Compound; Case; Functional; Seebeck coefficient calculated with AMSET at room temperature and a hole concentration of 10¹⁹ cm⁻³ [uV/K]; Maximum p-type power factor at room temperature from AMSET [μW/(cm K²)]; Maximum p-type power factor along the best axis at room temperature from AMSET [μW/(cm K²)]; AMSET p-type PF_best/PF_worst at room temperature and the optimal doping for the best axis; Maximum p-type thermoelectric figure of merit at room temperature (assumed κL)
ε-indium sulfide; temperature: 300, bands: hse06, carriers: holes, doping: 19; AMSET without the carriers' screening of phonons (r2SCAN's bands fitted to HSE06's, with spin-orbit coupling); 385; 9.5; 11.0; 1.4; 0.25